- H at the Σ7 (111) twist grain boundary of fcc Cu, interstitial solute, areal density 2.58 nm⁻²: PBEsol + Landauer transport (remark: the same calculation in r2SCAN missed its lab check on pure metals' clean boundaries; the solute changed the boundary's structure; may not be converged) solute contribution to the specific grain boundary resistance 0.017 fΩ m², areal resistance 0.123 fΩ m², 1 − T̄ (T̄ = mean electron transmission probability) 12.1 %, area-normalised Landauer conductance, G/A 0.9797 ×10¹⁵ S/m²
- cobalt at a coherent Σ3 (111)[1-10] twin boundary in face-centered cubic iridium, on Ir sites, solute coverage 5.21 atoms/nm²: LDA + Landauer transport (remark: the same calculation in r2SCAN missed its lab check on pure metals' clean boundaries; what a magnetic solute adds depends strongly on the functional; may not be converged) solute contribution to the specific grain boundary resistance 0.124 fΩ m², areal resistance 0.220 fΩ m², 1 − T̄ (T̄ = mean electron transmission probability) 29.7 %, area-normalised Landauer conductance, G/A 1.351 ×10¹⁵ S/m²
- F at the Σ = 5 (210)[001] symmetric tilt grain boundary in bcc W, on W sites, solute coverage 1.11 atoms/nm²: PBEsol + Landauer transport (remark: the same calculation in r2SCAN missed its lab check on pure metals' clean boundaries; the functionals differ widely on the added resistance; may not be converged) solute contribution to the specific grain boundary resistance -0.1 fΩ m², areal resistance 1.23 fΩ m², 1 − T̄ (T̄ = mean electron transmission probability) 53.4 %, area-normalised Landauer conductance, G/A 0.4348 ×10¹⁵ S/m²